Simulation summary

| Formula | Symmetry | Theory | ΔHf [eV per atom] |
|---|---|---|---|
| molybdenum chromium aluminum carbide Mo4Cr2Al3C3 | C2/c | DFT (r2SCAN) | -0.15 |